formula & symmetry & method & remark & mixing energy relative to W$_{2}$MoN$_{3}$ and W$_{2}$CrN$_{3}$ in the Cm structure [meV atom⁻¹] \\
\hline
tungsten chromium molybdenum nitride W$_{4}$CrMoN$_{6}$ & P1, no. 1 & DFT-PBEsol & doubtful: it includes the strain energy of another functional's geometry & -2.538 \\